{"formula": "orthorhombic zirconium zinc oxide (Zr2ZnO)", "sg": "Cmcm", "xc": "optPBE-vdW", "heat of formation [eV/atom]": -1.47}
{"formula": "monoclinic Pb3S2Se", "sg": "P2_1/m", "xc": "HSE06", "remark": "doubtful: it includes the strain energy of another functional's geometry", "heat of formation [eV/atom]": -0.57}
{"formula": "monoclinic ordered In0.5Ga0.5AlSe3", "sg": "Cm", "xc": "PBEsol+D3(BJ)", "remark": "doubtful: it includes the strain energy of another functional's geometry", "heat of formation [eV/atom]": -0.59}
{"formula": "orthorhombic intermetallic HfTi5In6", "sg": "Immm", "xc": "HSE06", "remark": "doubtful: it includes the strain energy of another functional's geometry", "heat of formation [eV/atom]": -0.23}
{"formula": "NaLi3S4", "sg": "C222", "xc": "HSE06", "remark": "doubtful: it includes the strain energy of another functional's geometry", "heat of formation [eV/atom]": -0.95}
{"formula": "orthorhombic intermetallic Re3PtFe4", "sg": "Fmm2", "xc": "HSE06", "remark": "doubtful: it includes the strain energy of another functional's geometry", "heat of formation [eV/atom]": 0.82}
{"formula": "TiNbVIr", "sg": "F-43m", "xc": "PBEsol", "heat of formation [eV/atom]": -0.47}
{"formula": "orthorhombic ordered Mg0.4Hg0.6Te0.6S0.2Se0.2", "sg": "C222_1", "xc": "PET-OMAD-S+D3(BJ) (machine-learned potential)", "heat of formation [eV/atom]": -0.43}
{"formula": "monoclinic ordered In0.6Al0.4As0.2Sb0.8", "sg": "C2", "xc": "PET-OMAD-S+D3(BJ) (machine-learned potential)", "heat of formation [eV/atom]": -0.04}
{"formula": "tetragonal intermetallic Ba8Mg", "sg": "I4/mmm", "xc": "PBEsol", "heat of formation [eV/atom]": 0.02}
{"formula": "orthorhombic intermetallic CaNiAl", "sg": "Pbcm", "xc": "PBEsol", "heat of formation [eV/atom]": -0.39}
{"formula": "TaVO5", "sg": "Pnma", "xc": "PBEsol", "heat of formation [eV/atom]": -2.70}
{"formula": "Fe12Ga2SiGe", "sg": "I4/mmm", "xc": "LDA", "remark": "doubtful: it includes the strain energy of another functional's geometry", "heat of formation [eV/atom]": -0.20}
{"formula": "orthorhombic intermetallic Ag2Ga3Sn3", "sg": "C222", "xc": "AM05", "remark": "doubtful: it includes the strain energy of another functional's geometry", "heat of formation [eV/atom]": 0.06}
{"formula": "monoclinic ScTeSe4", "sg": "C2/m", "case": "free-standing 2D crystal, 1L", "xc": "SevenNet-l3i5 (machine-learned potential)", "remark": "doubtful: it includes the strain energy of another functional's geometry", "heat of formation [eV/atom]": -0.65}
{"formula": "trigonal scandium copper silver selenide (Sc3CuAg2Se6)", "sg": "P-31m", "xc": "PBEsol", "heat of formation [eV/atom]": -1.08}